Calculated properties

DFT-r2SCAN run on Ti-doped 4H-SiC (P6₃mc, 3.0×10²¹ cm⁻³, 6.25% of C sites substituted), periodic array of neutral dopants, site beside 4 Si (quasi-cubic), at the undoped r2SCAN lattice, site symmetry m, no spin-orbit coupling (remark: not checked against measurements; the structure may be peculiar to so small a cell) finished: calculated mean energy of the second-lowest Ti d level in the gap (above the valence band edge) = 1.96 eV, calculated bottom of the second-lowest Ti d level in the gap (above the valence band edge) = 1.56 eV, calculated top of the second-lowest Ti d level in the gap (above the valence band edge) = 2.54 eV, filling of the second-lowest Ti d level in the gap = 100 %, share on Ti of the second-lowest Ti d level in the gap = 51 %